crystal & case & theory & ¹⁴N A-tensor eigenvalue of smallest magnitude [MHz] & ¹⁴N A-tensor eigenvalue of intermediate magnitude [MHz] & ¹⁴N HFC tensor principal value of greatest magnitude [MHz] & core spin-polarisation contribution to the ¹⁴N Fermi contact term [MHz] \\
\hline
wurtzite AlN & substitutional Tc on the Al site, charge -1, spin 5/2, about C3v symmetry, nucleus: N with 3 Al at 1.83 to 1.84 Å and 1 Tc at 2.15 Å, 2.15 Å from the atom with the most spin, mean of 3 alike & HSE06 & 1.81 & 2.03 & 2.24 & -1.20 \\